We ran r²SCAN on HSE06 geometries on a V_Si-Li_i pair in elemental silicon (q = +1, S = 1, approx. Cs point group) (remark: such values missed their lab check; not corrected for spin contamination; values under 150 MHz may be the supercell's) and found that its axial ZFS DSS from the spin-spin interaction alone is 1252 MHz and its spin-spin ZFS parameter abs(ESS) is 38 MHz.